Computed values

near-interface oxygen vacancy in a-HfO<sub>2</sub>/a-In<sub>3</sub>GaZn<sub>2</sub>O<sub>8</sub>, 1.1 Å into the amorphous HfO2 from interface 1, at a site bonded to 2 Hf + 1 Zn by HSE (remark: one site in one model) => net spin magnetic moment in charge state +2 0.00 μ_B, shortest Zn-Hf distance across the vacancy in charge state +2 3.01 Å
N≡Si3 in place of •Si≡Si3 near the (001) Si/Al<sub>2</sub>O<sub>3</sub> interface, 0.9 Å into the Si from interface 1, the upper (001) face of Si against Al2O3 by HSE (remark: one site in one model) => net spin magnetic moment in charge state -2 0.00 μ_B, distance from the N atom to its nearest bonded neighbor, Si, in the -2 charge state 1.744 Å, IAO charge of the N atom, charge state -2 -1.05 e
opposite-side Se divacancy in free-standing 1T-phase monolayer HfSe<sub>2</sub> by HSE (remark: the spin is unsure; such sites, shapes and spins missed their lab check) => spin magnetic moment per supercell, charge state +2 0.0 μ_B
dangling bond of N3≡Ga• type near the GaN(1-100)/SiO<sub>2</sub> interface, 0.6 Å into the GaN from interface 1 by HSE (remark: one site in one model) => net spin magnetic moment in charge state 0 1 μ_B, distance from the Ga atom to its nearest bonded neighbor, N, in the 0 charge state 1.988 Å, IAO charge of the Ga atom, charge state 0 0.60 e, largest atomic Hirshfeld spin population, on Ga, charge state 0 0.53 μ_B
near-interface oxygen vacancy in a-SiO<sub>2</sub>/a-InGaZnO<sub>4</sub>, 0.8 Å into the amorphous InGaZnO4 from interface 1, at a site bonded to 1 Ga + 1 In + 1 Si by HSE (remark: one site in one model) => net spin magnetic moment in charge state +2 0.00 μ_B, shortest Si-Ga distance across the vacancy in charge state +2 4.73 Å
As on Sn's site in free-standing monolayer 1T-SnS2 by HSE (remark: such sites, shapes and spins missed their lab check) => spin magnetic moment per supercell, charge state +2 1 μ_B, d<sub>NN</sub>(As–S), q = +2 2.30 Å, As Bader charge, charge state +2 1.03 e, spin magnetic moment per supercell, charge state +1 0.0 μ_B, d<sub>NN</sub>(As–S), q = +1 2.39 Å, As Bader charge, charge state +1 1.25 e
interstitial H near the interface of pseudomorphic Si0.5Ge0.5 on Si(001), 0.0 Å into the Si from interface 1, bonded to 1 Ge + 1 Si at charge +1, bonded to 1 Si at charge -1 by HSE (remark: one site in one model) => net spin magnetic moment in charge state 0 1 μ_B, distance from the H atom to its nearest bonded neighbor, Si, in the 0 charge state 1.569 Å, IAO charge of the H atom, charge state 0 -0.10 e, largest atomic Hirshfeld spin population, on Ge, charge state 0 0.21 μ_B
a C dangling bond (backed by three Si) with added SH near the interface of SiO2 on the polar faces of 4H-SiC, 0.9 Å into the 4H-SiC from interface 2, the C face, (000-1), of 4H-SiC against SiO2 by HSE (remark: one site in one model) => net spin magnetic moment in charge state +1 1 μ_B, largest atomic Hirshfeld spin population, on S, charge state +1 0.49 μ_B
freestanding 1T-ZrSe<sub>2</sub> monolayer with one Ti adatom by HSE (remark: such sites, shapes and spins missed their lab check) => spin magnetic moment per supercell, charge state -1 1 μ_B, d<sub>NN</sub>(Ti–Se), q = -1 2.45 Å, vertical height of Ti above the outermost atomic layer of the monolayer, charge state -1 0.80 Å, Ti Bader charge, charge state -1 1.17 e, d<sub>NN</sub>(Ti–Se), q = -2 2.43 Å, vertical height of Ti above the outermost atomic layer of the monolayer, charge state -2 0.77 Å
near-interface oxygen vacancy in a-HfO<sub>2</sub>/a-In<sub>2</sub>O<sub>3</sub>, 2.4 Å into the amorphous In2O3 from interface 1, at a site bonded to 4 In by HSE (remark: one site in one model) => net spin magnetic moment in charge state +2 0.00 μ_B, shortest In···In separation across the vacancy, charge state +2 3.38 Å
near-interface oxygen vacancy in a-Hf<sub>0.5</sub>Zr<sub>0.5</sub>O<sub>2</sub>/a-SiO<sub>2</sub>, 5.6 Å into the amorphous Hf0.5Zr0.5O2 from interface 1, at a site bonded to 3 Zr by HSE (remark: one site in one model) => net spin magnetic moment in charge state -1 1 μ_B, shortest Zr···Zr separation across the vacancy, charge state -1 2.97 Å, largest atomic Hirshfeld spin population, on Zr, charge state -1 0.43 μ_B
Si dangling bond (backed by three O) near the interface of SiO2 on Si(001) under 1.5% biaxial compression, 3.3 Å into the amorphous SiO2 from interface 2 by HSE (remark: one site in one model) => net spin magnetic moment in charge state +1 0.00 μ_B, distance from the Si atom to its nearest bonded neighbor, O, in the +1 charge state 1.542 Å, IAO charge of the Si atom, charge state +1 1.93 e
near-interface oxygen vacancy in a-HfO<sub>2</sub>/a-InGaZn<sub>4</sub>O<sub>7</sub>, 6.6 Å into the amorphous InGaZn4O7 from interface 2, at a site bonded to 1 Ga + 1 In + 2 Zn by HSE (remark: one site in one model) => net spin magnetic moment in charge state 0 0.00 μ_B, shortest Ga-Zn distance across the vacancy in charge state 0 2.70 Å
a Si dangling bond (backed by three N) with P in place of the Si near the interface of SiO2 on Si3N4, 6.8 Å into the amorphous Si3N4 from interface 1 by HSE (remark: one site in one model) => net spin magnetic moment in charge state -1 1 μ_B, distance from the P atom to its nearest bonded neighbor, N, in the -1 charge state 1.748 Å, IAO charge of the P atom, charge state -1 0.64 e, largest atomic Hirshfeld spin population, on P, charge state -1 0.52 μ_B
interstitial H near the interface of amorphous Al2O3 on amorphous InGaZnO4, 5.2 Å into the amorphous Al2O3 from interface 2, bonded to 1 O at charge +1, bonded to 1 Al at charge -1 by HSE (remark: one site in one model) => net spin magnetic moment in charge state +1 0.00 μ_B, distance from the H atom to its nearest bonded neighbor, O, in the +1 charge state 0.967 Å, IAO charge of the H atom, charge state +1 0.42 e
Mo_ad on free-standing ML 2H-MoTe<sub>2</sub> by HSE (remark: the same atoms are lower as another defect; may be a broken-symmetry spin state; such sites, shapes and spins missed their lab check) => spin magnetic moment per supercell, charge state -1 5 μ_B
one extra Co atom in amorphous SiC:H containing 42% H, charge +2, mean over cells' lowest sites by r²SCAN (remark: the glass is a bond-switching model; charge or spin leaves the guest in some cells) => N↑ − N↓ 1 μ_B
W substitution at Mo paired with a neighbouring H adatom, free-standing 2D 2H-MoS<sub>2</sub> by HSE (remark: such sites, shapes and spins missed their lab check) => spin magnetic moment per supercell, charge state -1 0.0 μ_B, d<sub>NN</sub>(W–S), q = -1 2.39 Å, W Bader charge, charge state -1 1.50 e, d<sub>NN</sub>(H–S), q = -1 1.40 Å, vertical height of H above the outermost atomic layer of the monolayer, charge state -1 1.11 Å, H Bader charge, charge state -1 -0.05 e
O vacancy near the interface of monoclinic HfO<sub>2</sub>(001) on amorphous SiO<sub>2</sub>, 0.6 Å into the amorphous SiO2 from interface 1, at a site bonded to 1 Hf + 1 Si by HSE (remark: one site in one model) => net spin magnetic moment in charge state -1 1 μ_B, shortest Si-Hf distance across the vacancy in charge state -1 2.69 Å, largest atomic Hirshfeld spin population, on Hf, charge state -1 0.66 μ_B
Sn on Ga's site with added H near the interface of amorphous HfO2 on amorphous InGaZnO4, 6.2 Å into the amorphous InGaZnO4 from interface 1 by HSE (remark: one site in one model) => net spin magnetic moment in charge state 0 0.00 μ_B
oxygen vacancy (V_O) in the vicinity of the Si<sub>4</sub>O<sub>5</sub>N<sub>2</sub>/Si(001) interface, 3.4 Å into the amorphous Si4O5N2 from interface 2, at a site bonded to 2 Si by HSE (remark: one site in one model) => net spin magnetic moment in charge state +2 0.00 μ_B, shortest Si···Si separation across the vacancy, charge state +2 5.22 Å
W substitutional at the Hf site of freestanding single-layer 1T-HfS<sub>2</sub> by HSE (remark: such sites, shapes and spins missed their lab check) => spin magnetic moment per supercell, charge state +2 0.0 μ_B, d<sub>NN</sub>(W–S), q = +2 2.27 Å, W Bader charge, charge state +2 2.03 e, spin magnetic moment per supercell, charge state +1 1 μ_B, spin magnetic moment per supercell, charge state 0 2 μ_B, d<sub>NN</sub>(W–S), q = 0 2.46 Å
Bi on In's site in free-standing monolayer InSe by HSE (remark: such sites, shapes and spins missed their lab check) => spin magnetic moment per supercell, charge state +2 0.0 μ_B, d<sub>NN</sub>(Bi–Se), q = +2 2.67 Å, Bi Bader charge, charge state +2 0.87 e, spin magnetic moment per supercell, charge state +1 1 μ_B, d<sub>NN</sub>(Bi–Se), q = +1 2.73 Å, Bi Bader charge, charge state +1 0.79 e
O vacancy near the interface of HfO<sub>2</sub>/SiO<sub>2</sub> on the Si(001) substrate, 0.9 Å into the amorphous SiO2 from interface 4, the lower (001) face of Si against SiO2, at a site bonded to 2 Si by HSE (remark: one site in one model) => net spin magnetic moment in charge state 0 0.00 μ_B, shortest Si···Si separation across the vacancy, charge state 0 2.47 Å
near-interface V_N, Si<sub>3</sub>N<sub>4</sub> on the polar faces of GaN, 4.0 Å into the amorphous Si3N4 from interface 2, the N face, (000-1), of GaN against Si3N4, at a site bonded to 3 Si by HSE (remark: one site in one model) => net spin magnetic moment in charge state +2 1 μ_B, shortest Si···Si separation across the vacancy, charge state +2 3.03 Å, largest atomic Hirshfeld spin population, on Si, charge state +2 0.48 μ_B
near-interface oxygen vacancy in a-Al<sub>2</sub>O<sub>3</sub>/a-InGaZn<sub>4</sub>O<sub>7</sub>, 3.0 Å into the amorphous Al2O3 from interface 1, at a site bonded to 3 Al by HSE (remark: one site in one model; the defect moves or rebonds away from this site) => net spin magnetic moment in charge state +2 0.00 μ_B, shortest Al···Al separation across the vacancy, charge state +2 3.41 Å
Zn_Ge in a puckered GeSe single layer without substrate by HSE (remark: such sites, shapes and spins missed their lab check) => spin magnetic moment per supercell, charge state -1 1 μ_B, d<sub>NN</sub>(Zn–Se), q = -1 2.46 Å, Zn Bader charge, charge state -1 0.82 e, spin magnetic moment per supercell, charge state -2 0.0 μ_B, d<sub>NN</sub>(Zn–Se), q = -2 2.45 Å, Zn Bader charge, charge state -2 0.82 e
an N vacancy near the interface of Si3N4 on the polar faces of Al0.25Ga0.75N, 5.8 Å into the Al0.25Ga0.75N from interface 2, the N face, (000-1), of Al0.25Ga0.75N against Si3N4, at a site bonded to 2 Al + 2 Ga by HSE (remark: one site in one model) => net spin magnetic moment in charge state 0 1 μ_B, shortest Al-Ga distance across the vacancy in charge state 0 2.89 Å, largest atomic Hirshfeld spin population, on Ga, charge state 0 0.22 μ_B
Co_W–V_S complex in free-standing monolayer 2H-WS<sub>2</sub> by HSE (remark: may be a broken-symmetry spin state; such sites, shapes and spins missed their lab check) => spin magnetic moment per supercell, charge state +1 0.0 μ_B
an O vacancy near the interface of amorphous HfO2 on amorphous InGa3Zn2O8, 2.0 Å into the amorphous HfO2 from interface 2, at a site bonded to 3 Hf by HSE (remark: one site in one model; a charge may be bound only by the small cell) => net spin magnetic moment in charge state 0 0.00 μ_B, shortest Hf···Hf separation across the vacancy, charge state 0 3.25 Å
C substitutional at the S site of freestanding single-layer 1T-ZrS<sub>2</sub> by HSE (remark: the same atoms are lower as another defect; such sites, shapes and spins missed their lab check) => spin magnetic moment per supercell, charge state 0 0.0 μ_B, d<sub>NN</sub>(C–S), q = 0 1.86 Å, C Bader charge, charge state 0 -1.35 e, spin magnetic moment per supercell, charge state -1 1 μ_B, d<sub>NN</sub>(C–Zr), q = -1 2.16 Å, C Bader charge, charge state -1 -1.42 e
C on Se's site beside a vacancy of Se across the layer in free-standing monolayer 2H-WSe<sub>2</sub> by HSE (remark: such sites, shapes and spins missed their lab check) => spin magnetic moment per supercell, charge state -1 1 μ_B, d<sub>NN</sub>(C–W), q = -1 1.96 Å, C Bader charge, charge state -1 -1.35 e